Simulation summary

[r²SCAN] MnCo3Ga2 (P-3m1), neutral Ga vacancy (site 3 of 3), 36-atom cell, from the pure elements (remark: doubtful): formation energy = 3.07 eV
[GGA-PBEsol] In4Ga2P5As (Cm), neutral In vacancy (site 1 of 4), 36-atom cell, from the pure elements (remark: doubtful): formation energy = 3.41 eV
[HSE06] Ti2InN (R3m), neutral B interstitial, 28-atom cell, from the pure elements (remark: doubtful: it includes the strain energy of another functional's geometry): formation energy = 2.06 eV
[r²SCAN] NaCd2InS4 (I-42m), neutral In-on-Na antisite, 32-atom cell, from the pure elements: formation energy = 2.67 eV
[TPSS] CaGeN (P4/nmm, no. 129), point defect Vac(Ge)^{×}, 24-atom cell, from the pure elements (remark: doubtful: it includes the strain energy of another functional's geometry): formation energy = 1.89 eV
[r²SCAN] RbBe4As3 (P4/mmm), neutral Be vacancy, 32-atom cell, from the pure elements (remark: doubtful): formation energy = 1.11 eV
[LDA] TlIO4 (I41/a), neutral Tl vacancy, 24-atom cell, from the pure elements (remark: doubtful: it includes the strain energy of another functional's geometry): formation energy = 3.51 eV
[PET-OMat-S (machine-learned potential)] MgCd4Zn3O8 (P3m1), neutral Zn vacancy (site 2 of 3), 48-atom cell, from the pure elements: formation energy = 4.61 eV